DFT results

RuNiCu3 (space group I4mm), -2.4% biaxial strain in the (110) plane / DFT (LDA) / density of states within about 0.2 eV of the Fermi level: 1.004 states/eV per atom
intermetallic Co3Cu2 (space group P3m1, #156), +2% biaxial (0001) strain at constant perpendicular cell length / DFT-PBE / density of states within about 0.2 eV of the Fermi level: 0.850 states/eV per atom / spin polarisation near the Fermi level: -60.93 % / largest spin moment on one atom: 1.668 μB / mean in-plane stress, positive in tension: 7.681 GPa
intermetallic Ti2NbAl5 (space group Pmm2, #25), -1% biaxial strain parallel to (100) / WC / density of states within about 0.2 eV of the Fermi level: 0.488 states/eV per atom
A15 RhNb3, +1.6% biaxial strain parallel to (001) / DFT-PBEsol / density of states within about 0.2 eV of the Fermi level: 0.781 states/eV per atom / energy relative to the unstrained cell: 10.80 meV/atom / mean in-plane stress, positive in tension: 6.942 GPa
intermetallic NiAg (space group P4/mmm, #123) / rev-vdW-DF2 / density of states within about 0.2 eV of the Fermi level: 1.200 states/eV per atom / mean Fermi velocity: 2.883 10⁵ m/s / spin polarisation near the Fermi level: -53.81 % / largest spin moment on one atom: 0.293 μB
TaHfSSe3 (space group P3m1, #156) / DFT-PBE / density of states within about 0.2 eV of the Fermi level: 0.413 states/eV per atom
MoTaSe2Te2 (space group P-6m2, #187) / rev-vdW-DF2 / density of states within about 0.2 eV of the Fermi level: 0.587 states/eV per atom
intermetallic HgIn (space group R-3m, #166) / DFT-PBEsol / density of states within about 0.2 eV of the Fermi level: 0.442 states/eV per atom / mean Fermi velocity: 11.91 10⁵ m/s
Nb3As (niobium arsenide) (space group Pm-3n, #223), under +3.38% shear between [001] and [110] / DFT (r2SCAN) (remark: doubtful) / density of states within about 0.2 eV of the Fermi level: 0.414 states/eV per atom
Pt4AgCuIn2 (space group P4/mmm) / DFT (LDA) / density of states within about 0.2 eV of the Fermi level: 0.239 states/eV per atom
VNb3CN3 (space group Pmm2, #25), +2% axial strain along [010] at fixed cross-section / DFT-PBE / density of states within about 0.2 eV of the Fermi level: 0.576 states/eV per atom / energy relative to the unstrained cell: 7.464 meV/atom / uniaxial stress, positive in tension: 11.43 GPa
intermetallic LiAg3 (space group I4/mmm, #139) / revPBE+D3(BJ) / density of states within about 0.2 eV of the Fermi level: 0.289 states/eV per atom / mean Fermi velocity: 10.89 10⁵ m/s